First-principles data

TlLaTiO4 (P4/nmm) by r2SCAN+rVV10 => net magnetization 0.00 μB/atom
LiPrIn2 (Fm-3m) by r2SCAN+rVV10 (remark: 4f moments left out) => net magnetization 0.00 μB/atom
wurtzite-stannite Ag₂HgGeS₄ by r2SCAN+rVV10 => net magnetization 0.00 μB/atom
La₃Sn (Pm3̄m) by r2SCAN+rVV10 (remark: the magnetic order is undecided) => net magnetization 0.15 μB/atom